HISS gives interstitial H in amorphous In-Ga-Zn oxide (In:Ga:Zn = 4:2:3) (remark: a learned potential made the glass; leaves out levels buried in the valence band) a standard deviation over sites of the occupied Kohn-Sham level of H, charge -1 of 0.25 eV.
scalar-relativistic r²SCAN gives an isolated pair of neutral Ar and Rh atoms (lowest electronic state found, spin-unrestricted) a ⟨S²⟩ value at R = 2 Å of 0.77, a ⟨S²⟩ value at R = 2.2 Å of 0.88, a ⟨S²⟩ value at R = 2.4 Å of 1.16, a ⟨S²⟩ value at R = 2.6 Å of 3.75, a ⟨S²⟩ value at R = 2.8 Å of 3.75 and a ⟨S²⟩ value at R = 3 Å of 3.75.
r²SCAN+rVV10 gives a freestanding ZrO$_{2}$ membrane with (111) faces and 8 cation layers, derived from the polar oIII polymorph (Pca2_1) (polar axis c, with 4 H2O taken up on each face per 46 Å² cell) (remark: not checked against measurements) a layer-averaged bond length for cation layer 7 (layer 1 at the positive polar face) of 2.139 Å and a layer-averaged bond length for cation layer 8 (layer 1 at the positive polar face) of 2.144 Å.
HSE06+rVV10 on r²SCAN+rVV10 geometries gives single Ni atom on freestanding graphene with a H-terminated four-atom hole (one C and its three neighbours), one H on each of 6 rim atoms (remark: the same calculation in r2SCAN+rVV10 missed its lab check) a maximum binding energy over all sites, relative to the free atom (positive = bound) of 1.73 eV, a transition-state energy for penetration relative to the free atom of -1.13 eV, an energy relative to an adatom on the pristine sheet at its deepest site of -1.16 eV and an energy at the through-sheet saddle point with respect to an adatom on the defect-free sheet of -0.56 eV.